Calculated properties

Calculations on monoclinic YMg$_{3}$Ir (P2$_{1}$/m, monoclinic) with DFT-r2SCAN yield a ρλ along the worst axis of 20.5 ×10⁻¹⁶ Ω m².